Calculated properties

Within PET-OMat-S+D3(BJ) (machine-learned potential), Al3AsSb2 (space group I-4m2) (-1.5% uniaxial strain along [001]) is found to have an energy relative to the unstrained cell of 1.168 meV/atom and a uniaxial stress, positive in tension of -0.864 GPa.

Within GFN1-xTB (tight binding), ordered Ga0.8Al0.2P0.8Sb0.2 (space group Imm2, no. 44) (under biaxial strain of -3% in the (001) plane, other dimensions fixed) is found to have an energy relative to the unstrained cell of 21.69 meV/atom and a mean in-plane stress, positive in tension of -5.375 GPa.

Within rev-vdW-DF2, 1T-HfSe2 (space group P-3m1, no. 164) (ε = +1% along [0001], all other strain components zero) is found to have an energy relative to the unstrained cell of 0.222 meV/atom and a uniaxial stress, positive in tension of 0.368 GPa.

Within DFT (LDA), ordered Mg0.75Zn0.25O (space group P-6m2, no. 187) ((0001)-plane biaxial strain: +0.75%) is found to have an energy relative to the unstrained cell of 0.983 meV/atom and a mean in-plane stress, positive in tension of 1.958 GPa.

Within vdW-DF3-opt2, Ba2ReH7 (space group Cm) (+0.8% biaxial strain in the (001) plane) is found to have an energy relative to the unstrained cell of 0.384 meV/atom and a mean in-plane stress, positive in tension of 0.605 GPa.

Within EAM (force field), CoNi2 (space group I4/mmm, no. 139) ((001)-plane biaxial strain: -0.5%) is found to have an energy relative to the unstrained cell of 0.393 meV/atom and a mean in-plane stress, positive in tension of -1.063 GPa.

Within r2SCAN+D3(BJ), BeTe (space group F-43m) (+2.4% biaxial strain in the (110) plane, other dimensions held) is found to have an energy relative to the unstrained cell of 10.87 meV/atom and a mean in-plane stress, positive in tension of 3.422 GPa.

Within DFT-r2SCAN, zinc-blende CdTe (space group F-43m) (+3% uniaxial strain along [001]) is found to have an energy relative to the unstrained cell of 2.314 meV/atom and a uniaxial stress, positive in tension of 0.774 GPa.

Sr2AuBiO6 (space group C2/m, no. 12) ((010)-plane biaxial strain: +0.8%) was studied in DFT-r2SCAN, where its energy relative to the unstrained cell equals 0.924 meV/atom and its mean in-plane stress, positive in tension equals 1.220 GPa.

AgAlS2 (space group R-3m, no. 166) ((0001)-plane biaxial strain: +1%) was studied in WC, where its energy relative to the unstrained cell equals 1.628 meV/atom and its mean in-plane stress, positive in tension equals 1.298 GPa.

Within DFT-r2SCAN, Li2TlAlSe4 (space group I-4) (-3% biaxial strain in the (001) plane, other dimensions held) is found to have an energy relative to the unstrained cell of 11.09 meV/atom and a mean in-plane stress, positive in tension of -2.521 GPa.

SrMg2N2 (space group P-3m1, no. 164) (+0.75% uniaxial strain parallel to [1-100]) was studied in AM05, where its energy relative to the unstrained cell equals 0.380 meV/atom and its uniaxial stress, positive in tension equals 1.230 GPa.

Within DFT-r2SCAN, YAl2 (space group P6/mmm) (+1% biaxial strain in the (0001) plane) (remark: doubtful) is found to have an energy relative to the unstrained cell of 1.900 meV/atom.

Within DFT-PBEsol, rock-salt ZnO (space group Fm-3m) (-1% uniaxial strain along [111]) is found to have an energy relative to the unstrained cell of 0.700 meV/atom and a uniaxial stress, positive in tension of -2.147 GPa.

zinc-blende BAs (under biaxial strain of +2% in the (110) plane, other dimensions fixed) was studied in DFT (LDA), where its energy relative to the unstrained cell equals 12.25 meV/atom and its mean in-plane stress, positive in tension equals 7.194 GPa.

Within PET-OMAD-S (machine-learned potential), CdSiP2 (space group I-42d, no. 122) (ε = +1.5% along [100], all other strain components zero) is found to have an energy relative to the unstrained cell of 1.778 meV/atom and a uniaxial stress, positive in tension of 1.782 GPa.

Within DFT (LDA), ilmenite-type ZnTiO3 (space group R-3, no. 148) (+1.5% uniaxial strain parallel to [0001]) is found to have an energy relative to the unstrained cell of 1.381 meV/atom and a uniaxial stress, positive in tension of 3.254 GPa.

Within r2SCAN+D3(BJ), trigonal Se (space group P3121, no. 152) (under biaxial strain of +1.6% in the (11-20) plane, other dimensions fixed) is found to have an energy relative to the unstrained cell of 2.919 meV/atom and a mean in-plane stress, positive in tension of 1.131 GPa.

Within DFT-PBEsol, rhombohedral BaTiO3 (space group R3m, no. 160) (-1.6% uniaxial strain parallel to [1-100]) is found to have an energy relative to the unstrained cell of 2.348 meV/atom and a uniaxial stress, positive in tension of -3.837 GPa.

R-Nb2O5 (-2% uniaxial strain parallel to [010]) was studied in TM, where its energy relative to the unstrained cell equals 3.940 meV/atom and its uniaxial stress, positive in tension equals -4.280 GPa.

Within DFT-r2SCAN, trirutile-type MgTa2O6 (-1.6% uniaxial strain parallel to [110]) is found to have an energy relative to the unstrained cell of 3.520 meV/atom and a uniaxial stress, positive in tension of -6.251 GPa.

Within DFT-r2SCAN, Mg2AgGaTe4 (space group I-42m) (+4.5% uniaxial strain along [001]) is found to have an energy relative to the unstrained cell of 5.476 meV/atom and a uniaxial stress, positive in tension of 1.290 GPa.

Within Tersoff (force field), orthorhombic tridymite (SiO2) (space group C2221, no. 20) ((001)-plane biaxial strain: -1%) is found to have an energy relative to the unstrained cell of 1.389 meV/atom and a mean in-plane stress, positive in tension of -1.416 GPa.

alpha-As2Te3 (space group C2/m) (-4.5% uniaxial strain along [001]) was studied in rVV10, where its energy relative to the unstrained cell equals 6.572 meV/atom and its uniaxial stress, positive in tension equals -1.508 GPa.